DFT results

r2SCAN gives Sr2C3 in Fdd2 a maximum Pockels coefficient r_max of 4.38 pm/V, a maximum electro-optic figure of merit n³r of 52.8 pm/V and a maximum electro-optic figure of merit n³r/ε (ε along the field) of 5.00 pm/V. r2SCAN predicts that CaBiGaB2O7 in Cmm2 has a maximum Pockels coefficient r_max of 5.83 pm/V, a maximum electro-optic figure of merit n³r of 46.7 pm/V and a maximum electro-optic figure of merit n³r/ε (ε along the field) of 1.74 pm/V. r2SCAN gives epsilon-zinc(II) hydroxide a maximum Pockels coefficient r_max of 0.66 pm/V, a maximum electro-optic figure of merit n³r of 2.77 pm/V and a maximum electro-optic figure of merit n³r/ε (ε along the field) of 0.54 pm/V. r2SCAN and r2SCAN+rVV10 gives ordered AlSb0.5As0.5 in P-4m2 a maximum Pockels coefficient r_max of 1.27 pm/V, a maximum electro-optic figure of merit n³r of 36.4 pm/V and a maximum electro-optic figure of merit n³r/ε (ε along the field) of 3.29 pm/V. r2SCAN predicts that BaSi2O2N2 in Cmc2_1 has a maximum Pockels coefficient r_max of 1.44 pm/V, a maximum electro-optic figure of merit n³r of 9.93 pm/V and a maximum electro-optic figure of merit n³r/ε (ε along the field) of 0.69 pm/V. r2SCAN predicts that tetragonal spinel lithium zinc niobate in P4_322 has a maximum Pockels coefficient r_max of 0.46 pm/V, a maximum electro-optic figure of merit n³r of 4.00 pm/V and a maximum electro-optic figure of merit n³r/ε (ε along the field) of 0.28 pm/V. r2SCAN gives TmNiSb in F-43m a maximum Pockels coefficient r_max of 2.58 pm/V, a maximum electro-optic figure of merit n³r of 173 pm/V, a maximum electro-optic figure of merit n³r/ε (ε along the field) of 8.89 pm/V and an index of refraction of 4.064. r2SCAN predicts that Rb3VO(CO3)(O2)2 in Cm has a maximum Pockels coefficient r_max of 5.77 pm/V, a maximum electro-optic figure of merit n³r of 24.0 pm/V and a maximum electro-optic figure of merit n³r/ε (ε along the field) of 3.19 pm/V.